{"compound": "C8H7BrO2", "space_group": "P-1", "system": "at 4 GPa", "method": "DSH", "theoretical minimum direct band gap [eV]": 4.254}
{"compound": "Sc5Co4In", "space_group": "P4/mmm, #123", "method": "DFT-LDA", "electronic density of states near the Fermi level (within about 0.2 eV) [states/eV per atom]": 0.510, "largest atomic spin magnetic moment [μB]": 0.000}
{"compound": "BaV5O8", "space_group": "P4/m", "system": "on the lattice of BaNb5O8", "method": "HSE06 hybrid DFT", "theoretical bandgap [eV]": 0.00}
{"compound": "Pt3Pd7", "space_group": "Amm2", "method": "r2SCAN meta-GGA", "cell parameter a [Å]": 3.936, "lattice constant b [Å]": 3.906, "c [Å]": 19.58, "theoretical density [g/cm3]": 14.67, "average nearest-neighbour interatomic distance [Å]": 2.759}